First-principles data

- HCl-dosed β-Si3N4(0001) with 6.0 nm⁻² NH2 and 6.0 nm⁻² NH, at HCl coverage 4.0 nm⁻², removal of one surface atom as SiCl4(g), lateral cell area of 1.50 nm²: HSE06//r2SCAN+rVV10 (remark: not checked against measurements; an upper bound) removal energy (at the easiest site found, with any ligands taken from the surface) 3.36 eV